A-type yttrium sesquioxide (#164)
functional: DFT-HSE06
calculated electronic band gap: 5.75 eV
expt.: Y2O3 (Ia-3): band gap 5.6 eV (approximate)

dysprosium platinum silicide (DyPt2Si2) (#139), (102) slab
functional: DFT-r2SCAN
work function: 4.06 eV

(112) intermetallic FePd6Bi surface (#123)
functional: DFT-r2SCAN
surface formation energy: 1.25 J/m2

K2Na4Zn2O5 (P42/mnm)
functional: r2SCAN+rVV10
volume per atom: 15.8 Å³ per atom

intermetallic Sc4AgAl3 (#47)
functional: DFT-r2SCAN
E_form: -0.42 eV/atom

gadolinium nickel oxide (Gd2Ni2O5) (#123)
functional: r2SCAN+U
largest atomic magnetic moment: 6.96 μB
Js: 0.00 T
energetic preference for ferromagnetism over the lowest-lying alternative ordering: -92 meV per magnetic atom

intermetallic Er2Ni2Al (#71)
functional: DFT-r2SCAN
bulk modulus K: 102 GPa

MgInGaO4 (Imma)
functional: DFT-r2SCAN
bulk modulus K: 176 GPa

Be4SeTe3 (#121)
functional: DFT-HSE06
calculated direct band gap: 2.76 eV

intermetallic MgCoNi (#38)
functional: DFT-r2SCAN
mass density: 6.03 g cm⁻³
formation energy ΔEcp relative to the most competing phases: 27 meV atom⁻¹
cohesive energy of the solid: 3.77 eV/atom
density of states at the Fermi level: 0.62 per eV per atom

CInZr2 MAX phase
functional: DFT-r2SCAN
E_form: -0.83 eV/atom

Ti4C3Bi (R-3m)
functional: DFT-r2SCAN
E_form: -0.78 eV/atom

Cu3Au-type CrPt3
functional: DFT-r2SCAN
mass density: 17.85 g cm⁻³
formation energy ΔEcp relative to the most competing phases: -9 meV atom⁻¹
cohesive energy of the solid: 5.47 eV/atom
density of states at the Fermi level: 1.25 per eV per atom

BNa3P2 (#14)
functional: the RPA on formation and cohesion (on r2SCAN's orbitals)
E_coh (RPA): 3.03 eV/atom
formation energy E_f at the RPA level: -0.48 eV/atom

sodium hafnium selenide (NaHfSe2) (#166)
functional: DFT-r2SCAN
mass density: 6.74 g cm⁻³
formation energy ΔEcp relative to the most competing phases: 40 meV atom⁻¹
density of states at the Fermi level: 0.36 per eV per atom

beta-lithium orthophosphate
functional: DFT-r2SCAN
bulk modulus K: 77 GPa

α-germanium(II) selenide (#62)
functional: HSE06+D3
magnetic moment: 0.00 μB per atom

(332) dizirconium silicide surface (#140)
functional: DFT-r2SCAN
surface formation energy: 2.14 J/m2

intermetallic Fe4Ni (#87)
functional: DFT-r2SCAN
mass density: 8.07 g cm⁻³
formation energy ΔEcp relative to the most competing phases: 11 meV atom⁻¹
cohesive energy of the solid: 4.71 eV/atom
density of states at the Fermi level: 0.62 per eV per atom

CuAu-type InMg
functional: DFT-r2SCAN
E_form: -0.14 eV/atom

iron germanide (Fe5Ge2) (#166)
functional: DFT-r2SCAN
magnetic moment: 1.80 μB per atom

As4In2SiZn (#121)
functional: DFT-r2SCAN
magnetic moment: 0.00 μB per atom

Ag3O4Sb (#164)
functional: DFT-HSE06
calculated electronic band gap: 0.95 eV

LaVGe3 (P63/mmc), (21-30) surface
functional: DFT-PBEsol
surface formation energy: 1.29 J/m2